Calculated properties

HSE06 predicts that Si-site Pd (12-fold site) in TiSi2 [C2/c] (1 in 20) has a N(E) within ~0.4 eV of EF of 0.252 states/eV per atom. PET-OMat-S (machine-learned potential) predicts that a neutral Al vacancy in Ga2AlN2P [Imm2] (30-atom cell, from the pure elements) has a formation energy of 3.9 eV. optB88-vdW gives a neutral In vacancy defect (11-fold site) in In6Pt4Ba [P-6m2] (33-atom cell) a N(E) within ~0.4 eV of EF of 0.397 states/eV per atom. PBEsol gives TlCsCl2 [R3m] a C13 of 15.11 GPa, a C33 of 30.45 GPa, a C44 of 10.96 GPa and a Poisson's ratio from the Hill-averaged bulk and shear moduli of 0.339.